Computed values

- Ga2AlAs3 (P-4m2), P-4m2 order with 22% unlike pairs: GFN1-xTB (tight binding) energy measured from that of the P-4m2 ordering with an unlike-pair fraction of 44% 8.714 meV per atom
- Al2PAs (P3m1, no. 156), -3% uniaxial strain along [0001], other dimensions held: GLLB-SC calculated E_g (direct) 3.142 eV
- Al2SeS (P3m1, no. 156): PBE+D4 energy relative to the P-3m1 ordering 0.144 meV per atom
- zinc-blende cadmium(II) telluride (F-43m, no. 216): GW (G0W0 from PBE) calculated bandgap 1.56 eV [observed: band gap = 1.5 eV (bulk)]